Within PET-OMat-S (machine-learned potential), tetragonal beryllium sulphide (space group P42/mnm, no. 136) is found to have an energy relative to the wurtzite structure of 42.82 meV/atom.
Within r2SCAN meta-GGA, hexagonal gallium(III) nitride (space group P63/mmc, no. 194) is found to have an energy relative to the wurtzite structure of 613.1 meV/atom.